Calculated properties

La3MnAlS7 (P63)
functional: r2SCAN and HSE06
static dielectric constant: 18.4